First-principles data

Formula	Symmetry	System	Method	Result
SrPbZr3O8	Cm	-	DD-r²SCANH	theoretical direct band gap 5.933 eV
SrZnBiF	P4/nmm	+1.5% isotropic strain within the (001) plane	SevenNet-l3i5 (machine-learned potential)	energy relative to the unstrained structure 2.195 meV atom⁻¹; average in-plane stress (σxx + σyy)/2 (tensile > 0) 0.947 GPa
Au2Ga2S3Te	C2	-	HSE	theoretical band gap 1.62 eV
Ag3P11	Cm	-	r²SCAN	electron effective mass m* 0.51 m₀